First-principles data

Crystal	experimental value	Theory	Remark	Result
ZnO(10-10) (P63mc) on MgI2(01-11) (P-3m1)	-	r²SCAN+rVV10 with HSE06 band edges	-	valence band lineup (ZnO measured from MgI2) -0.907 eV; conduction band lineup (ZnO measured from MgI2) -2.52 eV
Pmc21 ScAlN2(100) [wurtzite (11-20)] on Cm ScAl3N4(010) [wurtzite (11-20)]	-	r²SCAN+rVV10 with HSE06 band edges	-	valence band lineup (ScAlN2 measured from ScAl3N4) 0.244 eV; conduction band lineup (ScAlN2 measured from ScAl3N4) -0.586 eV
Fm-3m SrO(100) on R-3c LaAlO3(10-14), fit 2	-	r²SCAN+rVV10 with HSE06 band edges	-	valence band lineup (SrO measured from LaAlO3) 1.25 eV; conduction band lineup (SrO measured from LaAlO3) 0.778 eV
Pnma SrCaSn(100) on F-43m BAs(110)	-	r²SCAN+rVV10 with HSE06 band edges	-	valence band lineup (SrCaSn measured from BAs) 0.767 eV; conduction band lineup (SrCaSn measured from BAs) -0.368 eV
CaF2(110) (Fm-3m) on NiF2(100) (P42/mnm)	-	r²SCAN+rVV10 with HSE06 band edges	-	valence band lineup (CaF2 measured from NiF2) -0.875 eV; conduction band lineup (CaF2 measured from NiF2) 2.63 eV
Fm-3m SrO(100) on P3121 Te(10-10), fit 2	-	r²SCAN+rVV10 with HSE06 band edges	-	valence band lineup (SrO measured from Te) -1.42 eV; conduction band lineup (SrO measured from Te) 2.95 eV
Pnma MoO3(100) on I4/m Ba2CaWO6(110)	-	r²SCAN+rVV10 with HSE06 band edges	-	valence band lineup (MoO3 measured from Ba2CaWO6) -1.47 eV; conduction band lineup (MoO3 measured from Ba2CaWO6) -2.52 eV
Fm-3m SrF2(110) on Fm-3m CaS(100)	-	r²SCAN+rVV10 with HSE06 band edges	-	valence band lineup (SrF2 measured from CaS) -5.25 eV; conduction band lineup (SrF2 measured from CaS) 0.424 eV
SiO2(001) (P41212) on CaO(100) (Fm-3m)	-	r²SCAN+rVV10 with HSE06 band edges	-	valence band lineup (SiO2 measured from CaO) -0.352 eV; conduction band lineup (SiO2 measured from CaO) 1.89 eV
NaBr(110) (Fm-3m) on BeSe(110) (F-43m)	-	r²SCAN+rVV10 with HSE06 band edges	-	valence band lineup (NaBr measured from BeSe) -1.26 eV; conduction band lineup (NaBr measured from BeSe) 0.743 eV
ZnO(11-20) (P63mc) on TiO2(101) (I41/amd), fit 2	the interface of TiO2 with ZnO: valence band offset 0.06 eV (ZnO's edge is the higher, nanostructure, ZnO nanosheets on rutile TiO2 nanowires, XPS), conduction band offset 0.1 eV (ZnO's edge is the higher, nanostructure, ZnO nanosheets on rutile TiO2 nanowires, XPS and optical gaps)	r²SCAN+rVV10 with HSE06 band edges	-	valence band lineup (ZnO measured from TiO2) 1.33 eV; conduction band lineup (ZnO measured from TiO2) 0.264 eV
V2O5(001) (P21/m) on MgCl2(0001) (P-3m1)	-	r²SCAN+rVV10 with HSE06 band edges	-	valence band lineup (V2O5 measured from MgCl2) -0.852 eV; conduction band lineup (V2O5 measured from MgCl2) -5.02 eV
AlInP2(112) (P-4m2) [zincblende (110)] on HfSiO4(101) (I41/amd)	-	r²SCAN+rVV10 with HSE06 band edges	-	valence band lineup (AlInP2 measured from HfSiO4) 2.72 eV; conduction band lineup (AlInP2 measured from HfSiO4) -2.38 eV
RbErO2(0001) (R-3m) on CaMg2N2(0001) (P-3m1)	-	r²SCAN+rVV10 with HSE06 band edges	4f levels left out	valence band lineup (RbErO2 measured from CaMg2N2) 0.905 eV; conduction band lineup (RbErO2 measured from CaMg2N2) 2.69 eV
AlP(110) (F-43m) on Bi4Ge3O12(110) (I-43d)	-	r²SCAN+rVV10 with HSE06 band edges	-	valence band lineup (AlP measured from Bi4Ge3O12) 1.59 eV; conduction band lineup (AlP measured from Bi4Ge3O12) -0.730 eV
GaP(110) (F-43m) on CdP2(100) (Pna21)	-	r²SCAN+rVV10 with HSE06 band edges	-	valence band lineup (GaP measured from CdP2) 0.141 eV; conduction band lineup (GaP measured from CdP2) 0.236 eV
Xe(100) (Fm-3m) on FeGa3(001) (P42/mnm)	-	r²SCAN+rVV10 with HSE06 band edges	-	valence band lineup (Xe measured from FeGa3) -3.55 eV; conduction band lineup (Xe measured from FeGa3) 2.50 eV
GeO2(101) (P42/mnm) on AlInN2(010) (Pmc21) [wurtzite (10-10)], fit 3	-	r²SCAN+rVV10 with HSE06 band edges	-	valence band lineup (GeO2 measured from AlInN2) -1.25 eV; conduction band lineup (GeO2 measured from AlInN2) -0.0135 eV
KH(100) (Fm-3m) on Sc2O3(110) (Ia-3)	-	r²SCAN+rVV10 with HSE06 band edges	-	valence band lineup (KH measured from Sc2O3) 0.870 eV; conduction band lineup (KH measured from Sc2O3) -0.309 eV
P42/mnm SnO2(100) on P21/c Ca3WO6(010), fit 2	-	r²SCAN+rVV10 with HSE06 band edges	-	valence band lineup (SnO2 measured from Ca3WO6) 0.462 eV; conduction band lineup (SnO2 measured from Ca3WO6) -1.30 eV
KCl(100) (Fm-3m) on KLaO2(0001) (R-3m)	-	r²SCAN+rVV10 with HSE06 band edges	-	valence band lineup (KCl measured from KLaO2) -3.12 eV; conduction band lineup (KCl measured from KLaO2) -1.65 eV
WSe2(0001) (P63/mmc) on MgH2(110) (P42/mnm)	-	r²SCAN+rVV10 with HSE06 band edges	-	valence band lineup (WSe2 measured from MgH2) 2.14 eV; conduction band lineup (WSe2 measured from MgH2) -1.32 eV
C2/m Ga2O3(100) on F-43m BeTe(110)	-	r²SCAN+rVV10 with HSE06 band edges	-	valence band lineup (Ga2O3 measured from BeTe) -3.36 eV; conduction band lineup (Ga2O3 measured from BeTe) -1.58 eV
F-43m BeS(110) on Fd-3m ZnGa2O4(110)	-	r²SCAN+rVV10 with HSE06 band edges	-	valence band lineup (BeS measured from ZnGa2O4) 1.74 eV; conduction band lineup (BeS measured from ZnGa2O4) 1.40 eV
P41212 SiO2(001) on P4/nmm Ba2OTe(001), fit 2	-	r²SCAN+rVV10 with HSE06 band edges	-	valence band lineup (SiO2 measured from Ba2OTe) -3.40 eV; conduction band lineup (SiO2 measured from Ba2OTe) 1.74 eV
P42/mnm MgF2(100) on R-3m RbNdO2(10-14)	-	r²SCAN+rVV10 with HSE06 band edges	4f levels left out	valence band lineup (MgF2 measured from RbNdO2) -4.78 eV; conduction band lineup (MgF2 measured from RbNdO2) 0.0596 eV
Li2ZrF6(10-10) (P-31m) on TiO2(100) (P42/mnm)	-	r²SCAN+rVV10 with HSE06 band edges	-	valence band lineup (Li2ZrF6 measured from TiO2) -2.13 eV; conduction band lineup (Li2ZrF6 measured from TiO2) 3.48 eV
CdS(100) (F-43m) on CsPbBr3(010) (Pnma)	-	r²SCAN+rVV10 with HSE06 band edges	-	valence band lineup (CdS measured from CsPbBr3) -0.872 eV; conduction band lineup (CdS measured from CsPbBr3) -0.430 eV
SnO2(100) (P42/mnm) on NbBO4(110) (I41/amd)	-	r²SCAN+rVV10 with HSE06 band edges	-	valence band lineup (SnO2 measured from NbBO4) 0.0610 eV; conduction band lineup (SnO2 measured from NbBO4) -1.39 eV
Fm-3m BaO(100) on Fm-3m HoN(100)	-	r²SCAN+rVV10 with HSE06 band edges	4f levels left out	valence band lineup (BaO measured from HoN) -1.36 eV; conduction band lineup (BaO measured from HoN) 1.03 eV
P21/c HfO2(11-1) on P-421m BaS3(100)	-	r²SCAN+rVV10 with HSE06 band edges	-	valence band lineup (HfO2 measured from BaS3) -2.36 eV; conduction band lineup (HfO2 measured from BaS3) 0.853 eV
P42/mnm MgF2(101) on P63/m LaBr3(10-10)	-	r²SCAN+rVV10 with HSE06 band edges	-	valence band lineup (MgF2 measured from LaBr3) -3.47 eV; conduction band lineup (MgF2 measured from LaBr3) 1.76 eV